crystal, system, method, remark, result
two-atom system of uncharged In and Xe in free space, "lowest potential curve found, separated-atom asymptote set to zero", scalar-relativistic MP2, not checked against measurements, interaction energy (0.45 Å apart) 4880.8 eV; interaction energy (0.5 Å apart) 3617.2 eV; interaction energy (0.7 Å apart) 1206.4 eV; interaction energy (0.9 Å apart) 488.8 eV; interaction energy (1 Å apart) 312.6 eV; interaction energy (1.1 Å apart) 202.5 eV
two-atom system of uncharged Ni and Mo in free space, "lowest potential curve found, separated-atom asymptote set to zero", scalar-relativistic CCSD(T), not checked against measurements, interaction energy (0.3 Å apart) 7608.4 eV; interaction energy (0.35 Å apart) 5102.9 eV; interaction energy (0.4 Å apart) 3549.5 eV; interaction energy (0.45 Å apart) 2525.7 eV; interaction energy (0.5 Å apart) 1848.3 eV; interaction energy (0.7 Å apart) 542.8 eV